Simulation summary

[r2SCAN+rVV10] BiSeBr [Pnma, No. 62], 300 K: frequency at 50% cumulative lattice thermal conductivity for 100 nm grains = 32 cm^-1, frequency at 90% cumulative lattice thermal conductivity for 100 nm grains = 90 cm^-1
[r²SCAN] skutterudite CeOs4P12, 600 K: frequency at 50% cumulative lattice thermal conductivity for 100 nm grains = 106 cm^-1, frequency at 90% cumulative lattice thermal conductivity for 100 nm grains = 247 cm^-1
[r²SCAN] PbAc3Ga5O14 [P321, No. 150], 600 K: frequency at 50% cumulative lattice thermal conductivity for 100 nm grains = 54 cm^-1, frequency at 90% cumulative lattice thermal conductivity for 100 nm grains = 405 cm^-1
[r²SCAN] Sr2P2S6 [P2_1/c, No. 14], 600 K: frequency at 50% cumulative lattice thermal conductivity for 100 nm grains = 38 cm^-1, frequency at 90% cumulative lattice thermal conductivity for 100 nm grains = 86 cm^-1
[r2SCAN+rVV10] I2O5 [P2_1/c, No. 14], 300 K: frequency at 50% cumulative lattice thermal conductivity for 100 nm grains = 50 cm^-1, frequency at 90% cumulative lattice thermal conductivity for 100 nm grains = 315 cm^-1
[r²SCAN] Ca5TaN5 [Pbcm, No. 57], 300 K: frequency at 50% cumulative lattice thermal conductivity for 100 nm grains = 75 cm^-1, frequency at 90% cumulative lattice thermal conductivity for 100 nm grains = 215 cm^-1
[r²SCAN] Na2CuF4 [P21/c], at 300 K: frequency at 50% cumulative lattice thermal conductivity for 100 nm grains = 75 cm^-1, frequency at 90% cumulative lattice thermal conductivity for 100 nm grains = 232 cm^-1
[r2SCAN+rVV10] NiSiSe3 [C2/m, No. 12], 300 K: frequency at 50% cumulative lattice thermal conductivity for 100 nm grains = 73 cm^-1, frequency at 90% cumulative lattice thermal conductivity for 100 nm grains = 139 cm^-1